non-crystalline Al$_{40}$O$_{60}$, vacant O site (Va$_{\mathrm{O}}$) / HSE06 (remark: this method failed its lab check; a learned potential made the glass) / standard deviation of the (+2/+1) trap level above E$_{V}$ among sites 0.45 eV / standard deviation of the (+1/0) trap level above E$_{V}$ among sites 0.59 eV / standard deviation of the (-1/-2) trap level above E$_{V}$ among sites 0.51 eV / standard deviation of the (+2/0) trap level above E$_{V}$ among sites 0.49 eV / standard deviation of the (0/-2) trap level above E$_{V}$ among sites 0.32 eV
non-crystalline 46.3ZrO$_{2}$·22Ta$_{2}$O$_{5}$·31.7SiO$_{2}$ / r2SCAN with HSE06's shift (remark: a learned potential made the glass) / calculated Tauc optical gap 5.081 eV / n (λ = 633 nm) 1.939
non-crystalline 42.9Ta$_{2}$O$_{5}$·48.6ZrO$_{2}$·8.6TeO$_{2}$ / r2SCAN (remark: a learned potential made the glass) / static dielectric constant 19.553
non-crystalline 77SiO$_{2}$·23TiO$_{2}$ / r2SCAN+rVV10 (remark: a learned potential made the glass) / mass density 2.448 g/cm3 / elastic modulus (E) 62.011 GPa / average coordination number of the cations 4.153 / average bond length 1.674 Å / ΔE$_{f}$ -3.026 eV per atom
non-crystalline Si$_{21}$Se$_{21}$S$_{58}$ / r2SCAN+rVV10 (remark: a learned potential made the glass; this method failed its lab check; its conductivities tend to be low) / diffuson thermal conductivity (Allen-Feldman) at 300 K 0.164 W/(m·K) / D$_{th}$ at 300 K 0.133 mm²/s
non-crystalline Si$_{0.65}$B$_{0.29}$Y$_{0.06}$O$_{0.951}$N$_{0.583}$ / r2SCAN+rVV10 (remark: a learned potential made the glass) / harmonic phonon specific heat at 500 K 0.958 J/g·K / harmonic phonon specific heat at 600 K 1.03 J/g·K
amorphous Al92Si8 oxide / r2SCAN+rVV10 (remark: a learned potential made the glass) / average Born effective charge of Al 2.80 e / average Born effective charge of O -1.84 e / average Born effective charge of Si 3.18 e
non-crystalline Al$_{0.55}$Si$_{0.45}$O$_{1.574}$N$_{0.1}$ / r2SCAN+rVV10 (remark: a learned potential made the glass) / mass density 2.70 g/cm3
non-crystalline 88.3HfO$_{2}$·8.9Ta$_{2}$O$_{5}$·2.8La$_{2}$O$_{3}$ / r2SCAN+rVV10 (remark: a learned potential made the glass) / mass density 9.097 g/cm3 / elastic modulus (E) 141.016 GPa / average coordination number of the cations 6.381 / average bond length 2.108 Å / ΔE$_{f}$ -3.627 eV per atom
non-crystalline 63.9Al$_{2}$O$_{3}$·36.1SiO$_{2}$ / r2SCAN+rVV10 (remark: a learned potential made the glass) / mass density 3.030 g/cm3 / elastic modulus (E) 129.615 GPa / average coordination number of the cations 4.481 / average bond length 1.780 Å / ΔE$_{f}$ -3.140 eV per atom
non-crystalline Sc$_{40}$O$_{60}$, Br at the O position (Br$_{\mathrm{O}}$) / HSE06 (remark: this method missed its lab check; a learned potential made the glass) / σ of the vertical level E − E$_{V}$ over sites, q = 0 → +1 0.05 eV
non-crystalline As$_{30}$Te$_{26}$Se$_{20}$S$_{24}$ / r2SCAN+rVV10 (remark: a learned potential made the glass) / harmonic phonon specific heat at 500 K 0.308 J/g·K / harmonic phonon specific heat at 600 K 0.310 J/g·K
non-crystalline Hf$_{16.67}$Si$_{16.67}$O$_{66.67}$, C at the Si position (C$_{\mathrm{Si}}$), site average / r2SCAN (remark: the same calculation in HSE06 failed its lab check; a learned potential made the glass) / (+/0) level relative to the valence band maximum 0.08 eV / (0/-) level relative to the valence band maximum 4.14 eV / (-/2-) level relative to the valence band maximum 3.13 eV / (0/2-) level relative to the valence band maximum 3.64 eV
non-crystalline Ge$_{19}$As$_{17}$Se$_{31}$S$_{33}$ / r2SCAN+rVV10 (remark: a learned potential made the glass) / mass density 3.56 g/cm3
non-crystalline 88.7In$_{2}$O$_{3}$·11.3ZnO / r2SCAN+rVV10 (remark: a learned potential made the glass; this method failed its lab check; its conductivities tend to be low) / Allen-Feldman thermal conductivity at 100 K 0.457 W/(m·K) / Allen-Feldman thermal conductivity at 150 K 0.598 W/(m·K) / Allen-Feldman thermal conductivity at 200 K 0.695 W/(m·K) / Allen-Feldman thermal conductivity at 250 K 0.760 W/(m·K) / Allen-Feldman thermal conductivity at 400 K 0.857 W/(m·K) / Allen-Feldman thermal conductivity at 500 K 0.885 W/(m·K)
amorphous Ta45Si30Hf25 oxide / r2SCAN with HSE06's shift (remark: a learned potential made the glass) / calculated Tauc optical gap 5.076 eV / n (λ = 633 nm) 1.886
non-crystalline 56In$_{2}$O$_{3}$·44Ga$_{2}$O$_{3}$ / r2SCAN+rVV10 (remark: a learned potential made the glass) / mass density 6.315 g/cm3 / elastic modulus (E) 116.110 GPa / average coordination number of the cations 5.242 / average bond length 2.057 Å / ΔE$_{f}$ -1.885 eV per atom
non-crystalline Sn$_{15}$As$_{50}$Te$_{35}$ / r2SCAN+rVV10 (remark: a learned potential made the glass) / harmonic phonon specific heat at 100 K 0.191 J/g·K / harmonic phonon specific heat at 150 K 0.219 J/g·K / harmonic phonon specific heat at 200 K 0.231 J/g·K / harmonic phonon specific heat at 250 K 0.237 J/g·K / harmonic phonon specific heat at 300 K 0.241 J/g·K / harmonic phonon specific heat at 400 K 0.245 J/g·K
non-crystalline Si$_{85}$B$_{15}$ (2.456 g/cc) / r2SCAN+rVV10 (remark: a learned potential made the glass; this method failed its lab check; its conductivities tend to be low) / diffuson thermal conductivity (Allen-Feldman) at 300 K 0.747 W/(m·K) / D$_{th}$ at 300 K 0.402 mm²/s
non-crystalline Si$_{9}$As$_{34}$Te$_{17.1}$Se$_{39.9}$ / r2SCAN+D3 (remark: a learned potential made the glass) / calculated bandgap energy with band tails omitted 1.500 eV
non-crystalline 93SiO$_{2}$·7SrO / r2SCAN (remark: a learned potential made the glass) / formation energy E$_{f}$ -2.941 eV per atom
amorphous Sn31Zn30Mg24Ga15 oxide / r2SCAN+rVV10 (remark: a learned potential made the glass; this method failed its lab check; its conductivities tend to be low) / diffuson thermal conductivity (Allen-Feldman) at 300 K 0.845 W/(m·K) / D$_{th}$ at 300 K 0.324 mm²/s
amorphous HfO2, B on Hf's site / HSE06 (remark: this method failed its lab check; a learned potential made the glass; the carrier often lies away from the defect) / standard deviation of the (0/-1) trap level above E$_{V}$ among sites 0.21 eV
non-crystalline B$_{57}$C$_{25}$N$_{18}$ (1.877 g/cc) / r2SCAN+rVV10 (remark: a learned potential made the glass) / harmonic phonon specific heat at 500 K 1.48 J/g·K / harmonic phonon specific heat at 600 K 1.63 J/g·K